{"compound": "ordered Ge0.125Si0.875", "space_group": "P-43m", "system": "ε_biax = -1.5% in the (001) plane", "method": "GFN1-xTB (tight binding)", "lowest q = 0 optical phonon frequency ν_opt (minus sign if imaginary) [cm^-1]": 95.12}
{"compound": "ordered CdS0.5Se0.5", "space_group": "P3m1", "system": "(0001) plane strained biaxially by -4.5%, remaining dimensions unchanged", "method": "MACE-MPA-0 (machine-learned potential)", "lowest q = 0 optical phonon frequency ν_opt (minus sign if imaginary) [cm^-1]": 25.81}
{"compound": "LiRuIn2", "space_group": "Fm-3m", "system": "+1.5% biaxial strain in the (110) plane", "method": "SevenNet-0 (machine-learned potential)", "lowest q = 0 optical phonon frequency ν_opt (minus sign if imaginary) [cm^-1]": 76.00}
{"compound": "RuCo2NiSi8", "space_group": "R3m", "method": "SevenNet-0 (machine-learned potential)", "lowest q = 0 optical phonon frequency ν_opt (minus sign if imaginary) [cm^-1]": 41.12}
{"compound": "BaTiO3 (barium metatitanate)", "space_group": "Pm-3m", "system": "in the SrTiO3 lattice", "method": "PBEsol", "remark": "doubtful", "lowest q = 0 optical phonon frequency ν_opt (minus sign if imaginary) [cm^-1]": 97.01}
{"compound": "WTi2VO8", "space_group": "C2/m", "method": "PET-OMat-S (machine-learned potential)", "lowest q = 0 optical phonon frequency ν_opt (minus sign if imaginary) [cm^-1]": -166.1}
{"compound": "ordered InP0.5As0.5", "space_group": "P-4m2", "system": "ε_biax = +3% in the (001) plane", "method": "PBE", "lowest q = 0 optical phonon frequency ν_opt (minus sign if imaginary) [cm^-1]": 60.05}
{"compound": "NbAl", "space_group": "P4/mmm", "method": "SevenNet-l3i5 (machine-learned potential)", "lowest q = 0 optical phonon frequency ν_opt (minus sign if imaginary) [cm^-1]": 254.8}